DFT results

1. Al3ZnSc2 (10-10) surface (P6_3/mmc), 13.8 Å thick film: r2SCAN+rVV10 calculated energy gap 0.00 eV
2. GaInScN3 (Cc), Cd-on-Sc substitution, 1-in-6 replacement: DFT-HSE06 substitution energy 6.42 eV
3. PtCaAs (Pmc2_1), Hf-on-Ca substitution (next to 4 As and 6 Pt), 1-in-8 replacement: DFT (LDA) (remark: doubtful: it includes the strain energy of another functional's geometry) substitution energy 0.81 eV
4. MgTiPdIn (P4mm): DFT-HSE06 heat of formation -0.45 eV per atom
5. Rb2TeN2 (C2/c), neutral Te vacancy, 30-atom cell: r2SCAN+rVV10 net spin magnetic moment per cell 2 Bohr magnetons, largest local spin magnetic moment μ_spin 0.093 Bohr magnetons
6. Tl2CuAgCl6 (I4/mmm), Ga-on-Tl substitution, 1-in-8 replacement: DFT-PBEsol DOS within ~0.4 eV of E_F 0.246 states/eV per atom
7. ordered Mg0.125Cd0.25Zn0.625O (Pm), neutral antisite Cd on the Zn sublattice (site 5 of 5), 32-atom simulation cell, with respect to the elemental phases: DFT-r2SCAN E_form 1.01 eV
8. Pd13Rh2 (100) surface (P-1), 9.0 Å thick film: DFT-r2SCAN E_vac − E_F 4.80 eV
9. Ni6Pt5V (001) surface (Immm), 11.3 Å thick film: DFT-PBEsol mean nearest-neighbour distance 2.509 Å, film thickness (nucleus to nucleus) 9.335 Å, minimum nearest-neighbour distance 2.417 Å
10. ordered Hf0.6Zr0.4S0.2Se1.8 (P3m1), Bi-on-Se substitution (site 1 of 9), 1-in-36 replacement: optPBE-vdW (remark: doubtful: it includes the strain energy of another functional's geometry) substitution energy 2.51 eV
11. Sr2MnO3F (P4/nmm): DFT-HSE06 (remark: not the ground state) magnetic moment 0.57 μB/atom
12. Y3ZrO (Pm-3m), neutral Zr vacancy, 40-atom cell: DFT-r2SCAN average outward movement of the atoms coordinating the defect site 0.048 Å, largest displacement of a host atom 0.070 Å